Calculated properties

(111)-oriented CaF2-type PtAl2 surface
functional: r2SCAN
surface energy: 1.29 J m-2

(100)-oriented SrLaZnRuO6 surface (space group #4)
functional: r2SCAN
surface energy: 1.22 J m-2

(100)-oriented TaWB surface (space group #69)
functional: r2SCAN
surface energy: 3.57 J m-2

(100)-oriented CdSnBr4 surface (space group #12)
functional: r²SCAN+rVV10
surface energy: 0.10 J m-2

(1-10)-oriented La8Sc7AlO24 surface (space group #2)
functional: r2SCAN
surface energy: 1.27 J m-2

(201)-oriented LaCuSb2 surface (space group #129)
functional: r²SCAN+rVV10
surface energy: 1.03 J m-2

Ta3Rh (space group Pm-3n), (111) surface
functional: r2SCAN
surface energy: 2.93 J m-2

Sm3Au3Bi4 (space group I-43d), (411) surface
functional: r²SCAN+rVV10
remark: may be polar
surface energy: 1.12 J m-2

(2-10)-oriented MnZr15O32 surface (space group #1)
functional: r2SCAN
remark: may be polar
surface energy: 1.28 J m-2

(100)-oriented Sr4Nb5O15 surface (space group #12)
functional: r²SCAN+rVV10
surface energy: 1.66 J m-2

(131)-oriented SrScF5 surface (space group #15)
functional: r2SCAN
surface energy: 0.59 J m-2

Sr3Ta2O8 (space group C2/c), (111) surface
functional: r2SCAN
surface energy: 0.66 J m-2